Calculated properties

## CoRh2Ga8 (C2/m, monoclinic)
DFT-r2SCAN results
average Bader charge of Co: -0.54 e
average Bader charge of Rh: -0.83 e
average Bader charge of Ga: 0.27 e

## RbKGa2F8 (I-4)
DFT-HSE06 results
computed smallest direct gap: 8.20 eV
computed band gap with SOC: 8.19 eV

## Sc3CF3 (R-3, rhombohedral)
r²SCAN+rVV10 results
imaginary part of the interband dielectric function at 0.5 eV: 13
imaginary part of the interband dielectric function at 0.75 eV: 0.76
imaginary part of the interband dielectric function at 1 eV: 3.1
imaginary part of the interband dielectric function at 1.25 eV: 7.2
imaginary part of the interband dielectric function at 1.5 eV: 7.2
imaginary part of the interband dielectric function at 2 eV: 2.2

## La5Ge5Si2 (C2/m, monoclinic)
DFT-r2SCAN results
plasma frequency: 2.74 eV
root mean square (RMS) electron velocity on the Fermi surface: 4.06 ×10⁵ m/s
ρλ: 28.6 ×10⁻¹⁶ Ω m²
minimum plasma frequency: 1.98 eV
largest intraband plasma frequency: 3.15 eV
figure of merit ρλ along the optimal transport axis: 23.3 ×10⁻¹⁶ Ω m²

## Fe2Ni3Ir (P2_1/m, monoclinic)
DFT-r2SCAN results
plasma frequency: 4.42 eV
root mean square (RMS) electron velocity on the Fermi surface: 4.37 ×10⁵ m/s
ρλ: 13.6 ×10⁻¹⁶ Ω m²
minimum plasma frequency: 4.24 eV
largest intraband plasma frequency: 4.76 eV
figure of merit ρλ along the optimal transport axis: 12.5 ×10⁻¹⁶ Ω m²

## Cs3Tl2NpF9 (P-3m1, trigonal)
r²SCAN+U results
neptunium site moment: 2.57 μB

## YMn4Ge6 (I-42m, tetragonal)
DFT-r2SCAN results
net spin moment: 0.00 Bohr magnetons per atom

## TlSiF5 (Imm2, orthorhombic)
r²SCAN + SOC results
SOC-induced valence-band spin splitting: 0.00 meV
spin-splitting energy ΔE (CB): 0.00 meV